DFT results

According to WC, BC8 Si (at 6 GPa) has a min. optical phonon freq. at Γ (imag. as negative) of 130.4 cm^-1. According to r²SCAN, Ca5B3O9F [Cm] (+1.5% uniaxial strain along [010]) has a min. optical phonon freq. at Γ (imag. as negative) of 40.58 cm^-1, an average high-frequency dielectric constant of 2.781 and a static refractive index n(0) averaged over directions of 1.668. At the N12 level, Sc$_3$N$_2$ [R-3m] shows a min. optical phonon freq. at Γ (imag. as negative) of 146.4 cm^-1. According to PET-MAD-S 1.6 (machine-learned potential), Ca$_4$Mg$_2$BiAsSb$_2$ [Pm] has a min. optical phonon freq. at Γ (imag. as negative) of 60.75 cm^-1. According to PET-OMat-S (machine-learned potential), SrMgPdGe2 [I-4m2] (+3% shear strain between [100] and [001]) has a min. optical phonon freq. at Γ (imag. as negative) of 85.72 cm^-1. According to r²SCAN, BaCu$_2$S$_2$ [I4$_1$/amd] has a min. optical phonon freq. at Γ (imag. as negative) of 31.50 cm^-1, an average high-frequency dielectric constant of 5.363 and a static refractive index n(0) averaged over directions of 2.316. According to PBEsol, CsCl-type FeSi (+1% (111) biaxial strain) has a min. optical phonon freq. at Γ (imag. as negative) of 302.0 cm^-1. According to LDA, Te$_2$Se [P6$_3$mc] (+2% uniaxial deformation along [1-100]) has a min. optical phonon freq. at Γ (imag. as negative) of 28.00 cm^-1. At the r²SCAN level, Sc$_3$W$_2$Se [Immm] shows a min. optical phonon freq. at Γ (imag. as negative) of -106.9 cm^-1. According to PET-OMAD-S (machine-learned potential), SrAgO$_2$ [P4/mmm] has a min. optical phonon freq. at Γ (imag. as negative) of 83.65 cm^-1. At the PBEsol level, CoNi$_3$Ag$_2$ [P2/m] (cell parameters taken from CoNi$_3$Cu$_2$) shows a min. optical phonon freq. at Γ (imag. as negative) of 97.73 cm^-1. At the PBEsol level, Ni$_5$SiP [P4/mmm] shows a min. optical phonon freq. at Γ (imag. as negative) of 151.3 cm^-1. According to HSE06, SrLaZnNbO$_6$ [P1] (remark: doubtful) has a min. optical phonon freq. at Γ (imag. as negative) of 20.05 cm^-1. At the LDA level, Cd$_2$Pb$_2$SeS$_3$ [C2] shows a min. optical phonon freq. at Γ (imag. as negative) of 61.82 cm^-1. At the PBEsol level, Sc2NiBi [Amm2] shows a min. optical phonon freq. at Γ (imag. as negative) of 76.93 cm^-1. At the HSE06+D3 level, Li$_2$TeIBr$_5$ [Cm] shows a min. optical phonon freq. at Γ (imag. as negative) of 54.03 cm^-1. At the PBEsol level, ordered HgIn0.5Al0.5Br2 [P1] (cell parameters taken from Hg2InAlCl4) shows a min. optical phonon freq. at Γ (imag. as negative) of 14.71 cm^-1. According to PBEsol, Cd$_3$Hg$_2$Se$_5$ [I-4m2] (+1% uniaxial deformation along [100]) has a min. optical phonon freq. at Γ (imag. as negative) of 21.26 cm^-1. At the PET-OMat-S (machine-learned potential) level, KCaBr$_3$ [Cmcm] (-2.25% biaxial strain parallel to (001), zero out-of-plane strain) shows a min. optical phonon freq. at Γ (imag. as negative) of 39.15 cm^-1. At the Stillinger-Weber (force field) level, Hg4Se2STe [Pm] shows a min. optical phonon freq. at Γ (imag. as negative) of 43.17 cm^-1. At the HSE12s level, CaNiN [P42/mmc] shows a min. optical phonon freq. at Γ (imag. as negative) of 119.3 cm^-1. At the MACE-MPA-0 (machine-learned potential) level, Ni3ZnAl2 [P4/mmm] shows a min. optical phonon freq. at Γ (imag. as negative) of 124.3 cm^-1. At the HSE06 level, TaNb$_2$Au$_6$ [R-3m] (at 2 GPa) shows a min. optical phonon freq. at Γ (imag. as negative) of 51.08 cm^-1. At the PET-OMat-S (machine-learned potential) level, Pd$_4$Se [P-42$_1$c] (-3% biaxial strain parallel to (001), zero out-of-plane strain) shows a min. optical phonon freq. at Γ (imag. as negative) of 69.85 cm^-1. At the MACE-MPA-0 (machine-learned potential) level, Ru$_2$PtNi [Pmm2] shows a min. optical phonon freq. at Γ (imag. as negative) of 98.26 cm^-1. At the PET-OMat-S (machine-learned potential) level, ScPd$_2$Cu [P4/mmm] shows a min. optical phonon freq. at Γ (imag. as negative) of 135.3 cm^-1. According to PET-OMat-S (machine-learned potential), LaRu$_2$Sb$_2$ [I4/mmm] has a min. optical phonon freq. at Γ (imag. as negative) of 85.23 cm^-1. According to PBEsol, InGa3As2Sb2 [Amm2] (at 2 GPa) has a min. optical phonon freq. at Γ (imag. as negative) of 34.63 cm^-1. According to MACE-MPA-0 (machine-learned potential), Hf$_2$TiMnAl$_3$ [P6mm] has a min. optical phonon freq. at Γ (imag. as negative) of 97.09 cm^-1. At the r²SCAN level, VPd$_5$ [Cmmm] shows a min. optical phonon freq. at Γ (imag. as negative) of 118.5 cm^-1. At the r²SCAN level, LaNiRuSi2 [I-4m2] shows a min. optical phonon freq. at Γ (imag. as negative) of 133.6 cm^-1, a phonon-limited in-plane resistivity ρ$_{ab}$ at 300 K of 26.91 μΩ-cm, a c-axis resistivity due to electron-phonon scattering at 300 K of 13.20 μΩ-cm, an electron-phonon coupling strength λ of 0.289 and an electron mean free path at 300 K of 8.325 nm. According to PET-OMat-S (machine-learned potential), CaLa2Zn [P4/mmm] has a min. optical phonon freq. at Γ (imag. as negative) of 71.81 cm^-1.